crystal; space group; method; remark; ΔE_mix vs. Cmcm Lu₃NbO₇ and Cmcm Lu₃TaO₇ [meV/atom]
ordered Lu₃Ta₀.₅Nb₀.₅O₇; No. 12; MACE-MPA-0 (machine-learned potential); doubtful: the cell and its end members may not have kept one structure; -0.493